Simulation summary

[MACE-MPA-0 (machine-learned potential)] Ta2MoCo (space group P4/mmm), (110) face, 6.7 Å film: surface energy γ = 2.4 J/m^2
[r2SCAN meta-GGA] ScIn4N5 (space group I4/m), (100) surface, 10.9 Å film: surface energy γ = 1.3 J/m^2
[DFT (PBEsol)] In4AlAs2Sb3 (space group Imm2), (100) face, 4.4 Å film: surface energy γ = 0.4 J/m^2
[r2SCAN meta-GGA] Sr2AgBi (space group Fm-3m), (110) face, 11.2 Å film: surface energy γ = 0.5 J/m^2
[HSE06 hybrid DFT] CaPd2Sn (space group Pna21), (100) face, 3.7 Å film (remark: doubtful: it includes the strain energy of another functional's geometry): surface energy γ = 1.0 J/m^2
[HSE06 hybrid DFT] trinickel silicide (space group Pm-3m), (311) face, 5.2 Å film (remark: doubtful: it includes the strain energy of another functional's geometry): surface energy γ = 2.3 J/m^2
[SevenNet-l3i5 (machine-learned potential)] SrMg2P2 (space group P-3m1), (11-20) face, 8.6 Å film: surface energy γ = 0.8 J/m^2
[HSE12s+SOC] Ti3Zn2Ga (space group Cmmm), (100) surface, 7.9 Å film (remark: doubtful: it includes the strain energy of another functional's geometry): surface energy γ = 1.9 J/m^2